At the HSE06 fit to orders, Monte Carlo level, Cd$_{3}$IrO$_{6}$ (Ia$\bar{3}$, No. 206) (transition: Néel) shows a T_N (HSE06, fit to magnetic configurations) of 156 K.